Within PBEsol on r2SCAN geometries, vacancy-assisted Si migration in Cu (copper) (Fm-3m, No. 225) (occupying the Cu lattice site, associated with a missing Cu atom) (remark: the same calculation in r2SCAN missed its lab check on differences between solutes) is found to have a diffusion activation energy at the equilibrium vacancy concentration of 1.81 eV and an activation energy of diffusion at a fixed vacancy concentration of 0.56 eV. Within r2SCAN ΔSCF, an In atom (with a share of the trapped electrons; neighbours O at 2.15, 2.21, 2.30 and 2.33 Å; nearest metal Zn at 2.58 Å; 1.74 Å from the defect) at an O vacancy (charge 0; the missing O was bonded to 2 In and 2 Zn; nearest metals In at 1.7 Å, Zn at 1.8 Å, In at 2.4 Å, Ga at 3.0 Å and Zn at 3.5 Å) in amorphous InGaZnO4 (a-InGaZnO4) (remark: not checked against measurements; a learned potential made the glass; includes a lasting rearrangement of the glass) is found to have an In 3d core-level binding energy shift relative to the In average in the defect-free film of -0.70 eV. Within PBEsol ΔSCF on r2SCAN+rVV10 geometries, a Cl atom (bonded to Ta; Cl-Ta 2.32 Å; one of 2 alike) of intact adsorbed TaCl5 on hydroxylated monoclinic HfO2(-111) surface (2.3 terminal OH/nm², 2.3 bridging OH/nm²) (adsorbed at an areal density of 0.76/nm²) (remark: not checked against measurements; a bond of the surface opens) is found to have a Cl 2p3/2 XPS peak shift on the binding-energy scale (zero at Cl bonded to Ta in gas-phase TaCl5, with its heavy neighbor 2.32 Å away) of -1.53 eV. Within r2SCAN+rVV10, a surface Ru atom (bonded to O and 9 Ru, and to 2 C of the adsorbate; 0.9 Å below the adsorbate-free surface's top heavy atom; one of 3 alike) beside intact adsorbed benzene on (2×2)-O/Ru(0001) (0.25 ML, hcp hollow) (adsorbed at an areal density of 0.99/nm²) is found to have a d_Ru-O of 2.07 angstrom, a shortest Ru-Ru bond distance of 2.72 angstrom, an upper end of the Ru–Ru bond-length range of 2.81 angstrom and an interatomic distance of the Ru-C bond (substrate to adsorbate) of 2.21 angstrom. Within ωB97M-V/SMD//B3LYP-D4, the fourth intermediate in the aqueous oxidation of the Ge-Si bond of Ge(OH)2F-SiH3 (a cluster model of SiGe) by HO2⁻ (3 further explicit waters, etchant at 1 mol/L, multistep oxidation; at this point: with the bond broken and nothing in its place) is found to have an IAO atomic charge at the Ge centre of 0.92 e and an IAO charge on the leaving Si of 1.04 e. Ni(CH3CH(CH3)NC(CH2)NCH(CH3)CH3)(iPr-amd) adsorbed on Si-terminated NiSi2(111) (iPr-amd: N,N'-diisopropylacetamidinate) was studied in rev-vdW-DF2, where its shortest Ni-Si distance (adsorbate Ni, surface Si) equals 2.21 angstrom, its minimum Ni-Ni bond length between adsorbate and surface equals 2.44 angstrom, its shortest C-Si distance (adsorbate C, surface Si) equals 2.10 angstrom, its shortest N-Si distance (adsorbate N, surface Si) equals 1.83 angstrom, its longest intra-adsorbate C-C bond length equals 1.53 angstrom and its maximum C-N bond length within the adsorbate equals 1.51 angstrom. A C atom (in C4H12N, which has no bond to the surface; bonded to 3 H and C; 2.6 Å above the adsorbate-free surface's top heavy atom) of reacted HNEt2 (turned into C4H12N (with H from the slab, with no bond to the surface)) on SiO2 (amorphous, 4.1 surface OH per nm²) (adsorbed at an areal density of 0.69/nm²) was studied in HSE06 ΔSCF on r2SCAN+rVV10 geometries (remark: not checked against measurements; one small patch, and a learned potential made the glass; the surface is metastable, as it has a lower form; other products may be lower), where its core-level C 1s binding-energy shift (relative to C bonded to 3 H and C in gaseous HNEt2) equals 0.79 eV. Within PBE0-D3(BJ)//ωB97X-D3(BJ), gaseous SnCl3(OEt) (name: trichloro(ethoxo)tin) (remark: not checked against measurements) is found to have a first vertical ionization energy of 10.45 eV, a vertical first electron affinity of 0.94 eV, an adiabatic electron affinity (AEA) of 2.26 eV and a vertical detachment energy of the anion of 3.47 eV. An inhibitor layer of (dimethylamino)trimethylsilane (bound by SiMe3(NMe2) → SiC3H9* + C2H6N*) on Mo(110), with half a layer of O in threefold hollows (2×1) (1.82 nm² cell) was studied in RPBE//r2SCAN+rVV10 (remark: r2SCAN+rVV10 missed its lab check on layers' densities and losses; sensitive to the site), where its reaction energy per molecule for raising the grafting density from 0 to 0.6 nm⁻² equals -0.08 eV, its reaction energy per molecule for raising the grafting density from 0.6 to 1.1 nm⁻² equals 0.02 eV and its reaction energy per molecule for raising the grafting density from 1.1 to 1.7 nm⁻² equals 2.38 eV. SrAu2Ge2 (I4/mmm, No. 139) (r2SCAN-optimized geometry) was studied in r2SCAN with spin–orbit coupling + Boltzmann transport with a constant relaxation time (remark: the same calculation in r2SCAN missed its lab check on Hall coefficients for a constant mean free path), where its ordinary Hall coefficient R0 at 295 K in a weak field parallel to a (negative for electron-like carriers) equals 2.50 ×10⁻¹⁰ m³/C, its initial slope dρ_H/dB of the ordinary Hall resistivity at 295 K for B ∥ c (negative if electron-like) equals -1.41 ×10⁻¹⁰ m³/C and its orientationally averaged weak-field ordinary Hall coefficient at 295 K equals 1.20 ×10⁻¹⁰ m³/C. the gas-phase reaction e + CHClI → CHI + Cl⁺ + 2e was studied in CCSD(T)//ωB97X-D3(BJ) (remark: not checked against measurements; a ground state's spin is unsure; spin-contaminated), where its reaction threshold energy from thermochemistry at 0 K equals 16.53 eV. gaseous SnCl2(PMe3) was studied in PBE0-D3(BJ), where its r(Sn-Cl) between the central atom and the ligand equals 2.440 angstrom, its r(Sn-P) between the central atom and the ligand equals 2.698 angstrom, its intrinsic atomic orbital (IAO) charge of the central Sn atom equals 0.53 e and its q(Sn) of the central atom from Bader analysis equals 1.07 e. Within transition-state theory on r2SCAN+rVV10 (no better than guessing on published processes), the initial uptake of HfCl4 after the inhibitor acetic acid (100 Pa; a layer with a one-molecule gap in each cell wherever it stays) on clean Cu(111) vs. amorphous Al2O3 with 7.2 OH/nm² (at 10 Pa precursor) (remark: this method missed its lab check on sticking probabilities; first steps on ideal surfaces, not a film's selectivity; one patch of a glass that a learned potential made; the slab has a lower form; this approach missed its lab check on selectivity; uptake on Al2O3 is rough; uptake on Cu(111) is rough) is found to have a decadic logarithm of the uptake rate ratio r(Cu(111))/r(Al2O3) at 150 °C of 0.0. Within DFT-r2SCAN, wurtzite GaN with Zn on 12.5% of the cation sites and Sn on 12.5% of the cation sites (stress-free, one quasi-random Ga36Zn6Sn6N48 cell, single domain) (remark: not checked against measurements) is found to have a second-order elastic constant C11 of 324 GPa, a second-order elastic constant C12 of 126 GPa, a second-order elastic constant C13 of 94 GPa, a second-order elastic constant C33 of 346 GPa and a second-order elastic constant C44 of 85 GPa. a free-standing (111) film of 5 cation layers cut from non-polar orthorhombic (Pbcn) Hf0.5Zr0.5O2 (indexed on a 4.9 × 5.7 × 5.2 Å cell, Hf and Zr in alternate planes, with 2 H2O taken up on each face per 48 Å² cell) was studied in LDA on r2SCAN+rVV10 geometries (remark: not checked against measurements; sensitive to the arrangement of H), where its magnitude of the vacuum-level step across the film equals 0.15 eV. the dissociation of adsorbed CH3CH(CH3)CH3 into adsorbed CH3C(CH3)CH3 and H on Mo/N-terminated β-Mo2N(001) was studied in harmonic transition-state theory on RPBE//rev-vdW-DF2 (remark: the reactant is unbound in this method, so this means little), where its log10 of the forward rate constant in s⁻¹ at 200 °C equals 0.5, its log10 of the forward rate constant in s⁻¹ at 300 °C equals 2.6 and its log10 of the forward rate constant in s⁻¹ at 400 °C equals 4.0.